Crystal  Space group  Case  Method  Result
monoclinic Gd<sub>2</sub>O<sub>3</sub>  No. 12  -3.6% biaxial strain in the (001) plane, other dimensions held  CHGNet 0.3.0 (machine-learned potential)  E<sub>strained</sub> − E<sub>unstrained</sub> 39.26 meV atom⁻¹; average in-plane stress (tensile positive) -12.77 GPa
Zn<sub>2</sub>Cd<sub>4</sub>S<sub>3</sub>Se<sub>3</sub>  No. 156  -  revTPSS  computed lowest direct band-gap energy E<sub>dir</sub> 0.922 eV